Task: estimate the PET-OMat-S (machine-learned potential) result for Zr3Hf2TiGe2Si [Amm2, orthorhombic].
Answer: heat of formation -0.73 eV atom⁻¹

Task: estimate the v2-sregTM result for Ba2SrCu3O6 [C2/m] (+2.4% biaxial strain in the (100) plane).
Answer: computed bandgap energy 0.00 eV

Q: What does PET-OMat-S+D3(BJ) (machine-learned potential) give for Li12SbAs3 [Pm-3m]?
A: The heat of formation is -0.76 eV atom⁻¹.

Task: estimate the AK13 result for BaCaZnP2 [Cmc21, orthorhombic] (remark: doubtful).
Answer: harmonic mean of the directional hole effective masses 0.528 m₀